Computed values

Task: estimate the r²SCAN result for tetragonal DyTi₂Ga₄ in I4/mmm.
Answer: bulk modulus B 103 GPa

Task: estimate the r²SCAN result for tetragonal La₂AuGa₄Al₃ in P4̄m2.
Answer: imaginary dielectric function ε_2 (interband only) at 0.5 eV 73, imaginary dielectric function ε_2 (interband only) at 0.75 eV 51, imaginary dielectric function ε_2 (interband only) at 1 eV 41, imaginary dielectric function ε_2 (interband only) at 1.25 eV 38, imaginary dielectric function ε_2 (interband only) at 1.5 eV 35 and imaginary dielectric function ε_2 (interband only) at 2 eV 31

Q: What does r²SCAN give for orthorhombic Rb₄Mg₃H₁₀ in Cmce?
A: The elastic shear modulus is 16.2 GPa, the elastic modulus is 39.2 GPa, the Poisson's ratio (μ) is 0.21, the ρ is 2.49 g cm⁻³, the incompressibility K is 22.3 GPa and the elastic anisotropy index Aᵁ is 0.06.

Q: What does r²SCAN give for orthorhombic VRh₂Pt in Ama2?
A: The average Bader volume per V atom is 9.0 Å^3, the average Bader volume per Rh atom is 14.7 Å^3 and the average Bader volume per Pt atom is 16.7 Å^3.

Task: estimate the r²SCAN result for cubic WNi₄Pd in F4̄3m.
Answer: W 5d partial density of states at the Fermi level per eV per W atom 0.79, Ni 3d partial density of states at the Fermi level per eV per Ni atom 0.79 and Pd 4d partial density of states at the Fermi level per eV per Pd atom 0.20

Q: What does r2SCAN+rVV10 give for Ba8RhZn2 in C2/m?
A: The average net Bader charge per Ba atom is 0.57 e, the average net Bader charge per Rh atom is -1.85 e and the average net Bader charge per Zn atom is -1.36 e.

Q: What does r2SCAN+rVV10 give for RbLiSiAs2 in C2/m?
A: The band center ε_4p − E_VBM of occupied As states is -2.78 eV.

Task: estimate the r²SCAN result for monoclinic SrCuF₅ in C2/c.
Answer: electron effective mass for density of states calculations 9.1 m0, effective conduction band density of states (300 K) 6.9e+20 cm⁻³, spacing of the two lowest conduction bands in the spin channel of the CBM 0.77 eV, effective hole mass 9.6 m0, m_h* (DOS) 13 m0 and effective density of states in the valence band at 300 K 1.2e+21 cm⁻³

Q: What does r²SCAN give for Rb2Cd2PoO6 in C2/m?
A: The average Bader volume per Rb atom is 24.5 Å^3, the average Bader volume per Cd atom is 15.2 Å^3, the average Bader volume per Po atom is 12.1 Å^3 and the average Bader volume per O atom is 15.6 Å^3.

Q: What does r²SCAN give for TiFe2Pd9 in P4/mmm?
A: The atomic volume is 15 Å³ per atom.

Task: estimate the r2SCAN+rVV10 shifted to the HSE06 gap result for triclinic C₁₄H₁₅NO₂S in P1̄.
Answer: absorption threshold for vertical transitions at α = 1 μm⁻¹ 4.16 eV, theoretical absorption onset relative to the band gap 0.02 eV, absorption threshold for vertical transitions at α = 10 μm⁻¹ 4.22 eV, coefficient of direct absorption for 589 nm light 0.00 per μm and ideal PCE at 0.5 μm absorber thickness (direct transitions only) 0.0 %

Task: estimate the r²SCAN result for tetragonal Sr₅Si₃ in I4/mcm.
Answer: electron occupation of the 3p subshell per silicon atom 4.1 and Si 3p-band center vs. E_F (occupied states) -1.32 eV

Q: What does r2SCAN+rVV10 give for monoclinic C₂H₄LiO₅P in P2₁/c?
A: The average electron effective mass is 7.00 m0.

Q: What does r2SCAN+rVV10 give for monoclinic LaMnSe₃ in P2₁/c?
A: The bulk modulus B is 47 GPa.

Q: What does r²SCAN give for orthorhombic V₆CuAl₅ in Immm?
A: The density of states at the Fermi energy is 0.27 per eV per atom.

Task: estimate the r²SCAN result for orthorhombic TaNb₂MoCo₂ in Fmm2.
Answer: unscreened intraband plasma energy 3.16 eV, smallest principal Drude plasma energy ħω_p 3.00 eV, lowest plasmon energy 20.68 eV, plasmonic FOM (−Re ε/Im ε) at 633 nm 0.08, solar energy absorption of an opaque layer 36 % and visible light transmittance of a 10 nm film 14 %